Calculated properties

## clean AlN(10-10), band of the bend of NH bonded to Al and N (one mode per cell) at the reacting site after the step N2H4(g) → N2H3* + H* (at two bonded surface atoms (bare Al and bare N)), 1.2 nm² supercell
rev-vdW-DF2 results
remark: the product may have lower forms
harmonic frequency ω: 1385 1/cm

## the gas-phase reaction MoF6 + H2 → MoHF5 + HF
transition-state theory on ωB97M(2)//PBE0-D3(BJ) results
remark: not checked against measurements
log10(k_obs/s⁻¹) under pseudo-first-order conditions, 100 Pa co-reactant, 200 °C: -14.8
log10(k_obs/s⁻¹) under pseudo-first-order conditions, 100 Pa co-reactant, 300 °C: -11.4
log10(k_obs/s⁻¹) under pseudo-first-order conditions, 100 Pa co-reactant, 400 °C: -9.0

## water-induced Si–O bond scission in aqueous Si(OSiH₃)F₂-OSiH₃ (a molecular model of SiO₂), pure water, 3 explicit water molecules added, via the associative pathway
PBE0-D3(BJ)/SMD//B3LYP-D4 results
remark: this method missed its lab check; the change with temperature is unreliable
lg(k/s⁻¹) per bond from Eyring theory in pure H2O at 80 °C: 4.3
lg(k/s⁻¹) per bond from Eyring theory in pure H2O at 160 °C: 4.4

## e + AsOBr₃ → O + AsBr₃+ + 2e (dissociative ionization, gas phase)
CCSD(T)//ωB97X-D3(BJ) results
remark: not checked against measurements
thermochemical threshold at 0 K: 12.91 eV

## fluorite-type CoSi₂, Pt_Co defect
DFT-PBEsol results
remark: not checked against measurements
V_rel: 9.0 Å3
slope of the defect formation energy versus biaxial strain in the (001) plane (tensile positive): -85 meV/%
dE_f/dε (uniaxial stress ∥ [100], tensile ε > 0): -26 meV/%

## Cu monomer on a pseudomorphic Zn monolayer supported on Cu(100)
transition-state theory on PBEsol with r2SCAN+rVV10's prefactor results
remark: not checked against measurements; the added element's arrangement is assumed; the prefactor is assumed, and may be tenfold off
k_ex per path, adatom ↔ surface atom (T = 25 °C): 2.1e+08 s⁻¹
k_ex per path, adatom ↔ surface atom (T = 100 °C): 1.5e+09 s⁻¹
k_ex per path, adatom ↔ surface atom (T = 250 °C): 1.4e+10 s⁻¹
k_ex per path, adatom ↔ surface atom (T = 400 °C): 4.7e+10 s⁻¹

## cubic BN (F-43m), Al solute atom at an B lattice site, coherent TB on (111),, rotational twin, charge state 0
HSE06 on r2SCAN geometries results
remark: not checked against measurements
ΔE_seg (site adjacent to the fault plane, nearest position, negative = segregation favored): -0.107 eV
segregation energy at the lowest-energy site near the fault (negative = bound): -0.208 eV

## the gas-phase reaction AsH2(tBu) + NH3 → AsH2(NH2) + isobutane
r2SCAN-D4//PBE0-D3(BJ) results
remark: not checked against measurements; the barrier from the reactants' complex may be much higher
H_TS − ΣH(separated reactants) at 298 K, one step: 245.3 kJ/mol

## in-plane O divacancy in free-standing monolayer SnO
DFT-HSE06 results
remark: not checked against measurements
binding energy (energy cost of separating the pair) for neutral defects: 0.58 eV

## clean TiN(100) surface, bis(ethylbenzene)molybdenum adsorbed on a full inhibitor layer of aniline (bound by aniline → C6H6N* + ½ H2; 4.5 per nm²), less one molecule per cell,, cell footprint 1.78 nm², gas pressure set to 10 Pa
transition-state theory on r2SCAN+rVV10 results
remark: not checked against measurements; a structure isn't fully relaxed; with estimated vibrations
log₁₀ of the equilibrium fractional surface coverage of the undissociated molecule at 250 °C, reactions excluded: -7.6

## vacuum-separated Hf₀.₅Zr₀.₅O₂ (011) slab containing 8 cation layers and constructed from the monoclinic structure (space group P21/c), alternating Hf and Zr planes, +3% biaxial strain, clean surfaces
r2SCAN+rVV10 results
remark: not checked against measurements
mean bond length of oxygen with 2 cation neighbours on the face of higher vacuum level E_vac: 1.97 Å
avg. O Bader charge (bound to 2 cations, higher-E_vac face): -1.21 e
mean bond length of oxygen with 3 cation neighbours on the face of higher vacuum level E_vac: 2.14 Å
avg. O Bader charge (bound to 3 cations, higher-E_vac face): -1.33 e

## gas-phase reaction CH3CHCCCH2 → CH3CCCCH + H2
transition-state theory on ωB97M-V//PBE0-D3(BJ) with Lindemann falloff results
remark: this method missed its lab check on main-group rates
log10 of the first-order rate constant in s⁻¹ at 300 °C under 100 Pa of N₂: -18.6

## monoclinic Ga₂O₃, C_O-V_O associate, C1-symmetry pair on oxygen sites with coordination numbers 4 and 3, Q = -2 e
PBEsol at r2SCAN's lattice results
interatomic distance d_C–Ga from the defect C, averaged over 2 adjacent Ga atoms: 1.902 Å

## zinc-blende BP (F-43m), Ga_B defect, N_defect = 1E+20 cm-3, zero defect charge
HSE06 (partly with r2SCAN force constants) + T-matrix and Boltzmann transport results
remark: the same calculation in r2SCAN missed its lab check
average defect scattering rate of 1.5 THz phonons from mass contrast alone: 0.13 ns⁻¹
average defect scattering rate of 2 THz phonons from mass contrast alone: 0.47 ns⁻¹
average defect scattering rate of 3 THz phonons from mass contrast alone: 3.4 ns⁻¹
average defect scattering rate of 4 THz phonons from mass contrast alone: 19 ns⁻¹
average defect scattering rate of 6 THz phonons from mass contrast alone: 240 ns⁻¹
average defect scattering rate of 8 THz phonons from mass contrast alone: 85 ns⁻¹

## alpha-quartz O₂Si (P3₂21), Zr_Si-V_O associate, charge +1, spin 1/2, about C1 symmetry, nucleus: O with 2 Si at 1.60 to 1.61 Å, 3.83 Å from the atom with the most spin
PBEsol on HSE06 geometries results
remark: this charge is never the stable one
a_iso(¹⁷O): -3.42 MHz
anisotropic ¹⁷O hyperfine coupling constant b (A∥ = a + 2b): -0.88 MHz
C_Q(¹⁷O): -5.07 MHz
spin density integrated over the atom's Voronoi cell: 0.005 electrons

## H interstitial in 3:2:1 (In:Ga:Zn) amorphous In-Ga-Zn oxide, averaged over sites
r2SCAN + transition-state theory results
remark: a learned potential made the glass; not checked against measurements
order of magnitude (log10) of the per-second rate at which the proton moves to another O by its lowest-barrier hop at 100 °C, charge state +1: 5.7
order of magnitude (log10) of the per-second rate at which the proton moves to another O by its lowest-barrier hop at 250 °C, charge state +1: 7.6
order of magnitude (log10) of the per-second rate at which the proton moves to another O by its lowest-barrier hop at 400 °C, charge state +1: 8.7

## fluorinated (-111) face of monoclinic-phase HfO₂ carrying 18.3 fluorine atoms per square nanometer, surface O atom (bonded to 3 Hf; 4.6 Å below the adsorbate-free surface's top heavy atom; one of 3 alike) beside reacted F2 (split into 2 × F (on Hf)), θ = 0.76 nm⁻²
r2SCAN+rVV10 results
remark: the surface is metastable, as it has a lower form; other products may be lower
min. O-Hf bond distance: 2.05 Å
largest bonded O–Hf distance: 2.11 Å

## bare W(110), reaction Hf(OtBu)4 → C16H35HfO4* + H* (by C-H scission; Hf(OtBu)4 = tetrakis(tert-butoxo)hafnium) at a full inhibitor layer of 3-hexyne (bound by hexyne → C6H9* + ½ H2; 3.4 per nm²), less one molecule per cell,, 1.48 nm² cell
optB88-vdW//r2SCAN+rVV10 results
remark: not checked against measurements; an unconfirmed saddle; its electronic state is in doubt
activation energy from the adsorbed state: 1.35 eV

## C54 TiSi2(001) with a flat, clean surface, 157 Å² surface cell, with a the shortest axis and c the longest
DFT-r2SCAN results
remark: not checked against measurements; the bare face reconstructs in this cell
share of surface-reflected electrons that conserve k∥: 0.79
interband reflection probability of electrons: 0.26

## dissociation of adsorbed O₂ into 2 O adatoms on the Si-terminated Mo₅Si₃(110) surface
harmonic transition-state theory on optB88-vdW//rev-vdW-DF2 results
remark: the same calculation in rev-vdW-DF2 missed its lab check on barriers; it probably has a faster way to split
log₁₀ of the forward rate constant k_f (s⁻¹) at 200 °C: 13.0
log₁₀ of the forward rate constant k_f (s⁻¹) at 300 °C: 13.1
log₁₀ of the forward rate constant k_f (s⁻¹) at 400 °C: 13.1
log₁₀(k_−1/s⁻¹), reverse step, per site with θ = 1 for each reacting adsorbate, T = 300 °C: -25.3
common logarithm of the reaction probability per molecule striking the surface from the gas at 300 °C: 0.0

## gas-phase protolysis MoH2Cp2 + HCl → MoHCp2Cl + H2
ωB97M-V//ωB97X-D3(BJ) results
ratio of the Eckart tunneling-corrected to the uncorrected rate constant for the highest TS at 100 °C: 1.3
ratio of the Eckart tunneling-corrected to the uncorrected rate constant for the highest TS at 200 °C: 1.2
ratio of the Eckart tunneling-corrected to the uncorrected rate constant for the highest TS at 300 °C: 1.1
ratio of the Eckart tunneling-corrected to the uncorrected rate constant for the highest TS at 400 °C: 1.1

## the reaction MoHCp2* → MoH(Cp)* + (Cp)* on Mo(110)
r2SCAN+rVV10//rev-vdW-DF2 results
remark: the same calculation in rev-vdW-DF2 missed its lab check; the saddle has no imaginary mode on a rigid slab
forward barrier E_a,fwd, referenced to the adsorbed reactant: 0.28 eV

## non-crystalline InGaZnO₄, In atom (with a share of the trapped electrons; neighbours O at 2.10, 2.17, 2.31 and 2.33 Å; nearest metal Zn at 2.57 Å; 1.66 Å from the defect) at an O vacancy (charge 0; the missing O was bonded to 3 In and 1 Zn; nearest metals In at 1.7 Å, Zn at 1.7 Å, In at 2.3 Å, In at 2.6 Å and Ga at 3.6 Å)
HSE06 on r2SCAN geometries results
remark: such values missed their lab check, which had only other elements; a learned potential made the glass
C_Q (e²qQ/h) of ¹¹⁵In: -314 MHz
asymmetry η_Q of the quadrupole coupling tensor: 0.53

## amorphous oxide with a metal composition of In:Ga:Zn = 2:3:1, O atom (bonded to 1 In and 2 Ga; 3.41 Å from the defect) at interstitial H (charge -1; as a hydroxyl; nearest metals Ga at 2.5 Å, Ga at 2.7 Å, In at 2.8 Å, In at 3.0 Å and Ga at 3.2 Å)
DFT-r2SCAN results
remark: not checked against measurements; a learned potential made the glass; it may ionize in a larger cell; metals trap two of the electrons, and in HSE06 such forms are almost never as stable as charge +1; without the cell's charged background, about 0.2 eV higher per unit of positive charge; with the core hole its sign may differ
initial-state O 1s core-level shift (CLS) from the mean O binding energy in the defect-free film: -0.09 eV
initial-state chemical shift of the O 1s XPS binding energy from the same atom's defect-free value: -0.19 eV

## O atom loss from gas-phase MnOF⁻ to give MnF⁻
ωB97M-V//ωB97X-D3(BJ) results
remark: not checked against measurements
E_diss at 0 K: 4.96 eV

## AlF₃ in the amorphous phase, reaction Al* + PMe3(g) → Al(PMe3)* at a top Al atom (originally bonded to 5 F), surface unit cell of 1.39 nm²
RPBE//r2SCAN+rVV10 results
remark: not checked against measurements; a state may be metastable; one site of one small amorphous model
reaction energy of the ligand's uptake: -0.60 eV

## CHOH(ads) → CH(ads) + OH(ads) on IrSi(011) with Si termination, axes b < a < c
rev-vdW-DF2 results
C-O bond length in the transition state (breaking bond): 1.79 Å
absolute value of the transition-state imaginary frequency, frozen slab: 273 1/cm
net charge on the adsorbate at the saddle point (Bader partitioning): -0.64 e
change in forward activation energy on including zero-point energy: -0.05 eV

## gas-phase dissociative ionization e⁻ + GeH2(NHMe2) → GeH2⁺ (as loosely held pieces) + HNMe2 + 2 e⁻
r2SCAN-D4//ωB97X-D3(BJ) results
remark: not checked against measurements
thermochemical threshold at 0 K: 10.22 eV

## near-interface Si dangling bond (three Si–C back bonds) in Al₂O₃/4H-SiC(0001) after H addition, 0.9 Å inside 4H-SiC from interface 1, Al₂O₃/4H-SiC on the (0001) Si face
DFT-HSE06 results
remark: one site in one model; shallow levels aren't counted; a lower structure may be missing
charge state of lowest formation energy for E_F from E_v to E_c of 4H-SiC: 0.00 e

## gaseous LaCl3(SMe2), name: trichloro(dimethyl sulfide)lanthanum
ωB97M-V//ωB97X-D3(BJ) results
La 5d contribution to the orbital occupied by the extra electron at the optimized anion geometry: 50 %
La 6s contribution to the orbital occupied by the extra electron at the optimized anion geometry: 29 %
portion of the geometry-optimised anion's extra-electron orbital falling outside the shells occupied in the free atoms: 14 %
RMS radius of the excess-electron orbital in the relaxed anion: 2.4 Å

## gas-phase ion-pair formation e⁻ + Mo(cod)(CO)3 → Mo(CO)3⁻ + cod⁺ + e⁻, cod: 1,5-cyclooctadiene
r2SCAN-D4//ωB97X-D3(BJ) results
remark: not checked against measurements
thermochemical threshold at 0 K: 9.28 eV

## an isolated pair of neutral B and C atoms, lowest electronic state found, spin-unrestricted
scalar-relativistic r2SCAN results
⟨S²⟩(R = 0.6 Å): 0.76
⟨S²⟩(R = 0.7 Å): 0.77
⟨S²⟩(R = 0.8 Å): 0.77
⟨S²⟩(R = 0.9 Å): 0.76
⟨S²⟩(R = 1 Å): 3.76
⟨S²⟩(R = 1.1 Å): 3.76